Simulation summary

| Formula | Symmetry | Functional | Result |
|---|---|---|---|
| DyNiGa | Pnma | r2SCAN | interband ε2 (3 eV) 12; interband ε2 (5 eV) 7.2 |
| monoclinic Cs2HfCl4F2 | #12 | HSE06 | computed least direct gap 5.71 eV; computed band gap with spin-orbit coupling 5.70 eV; computed least direct gap with spin-orbit coupling 5.70 eV |